## vapor-phase Rh(OAc) splitting into one rhodium atom and OAc
B2GP-PLYP-D3(BJ)//ωB97X-D3(BJ) results
remark: not checked against measurements; a ground state's spin is unsure; an atom's spin-orbit lowering may be too small
bond dissociation energy at 0 K: 3.54 eV

## gas-phase dissociation TaF4(OtBu) → TaF4 + OtBu
r2SCAN-D4//ωB97X-D3(BJ) results
remark: not checked against measurements
bond dissociation energy at 0 K: 4.71 eV

## gas-phase dissociation GeMe(NH2)3 → Ge(NH2)3 + CH3
CCSD(T)//ωB97X-D3(BJ) results
remark: not checked against measurements
bond dissociation energy at 0 K: 3.40 eV

## the gas-phase dissociation TiH3(SH) → TiH3 + SH
CCSD(T)//ωB97X-D3(BJ) results
remark: not checked against measurements
bond dissociation energy at 0 K: 3.37 eV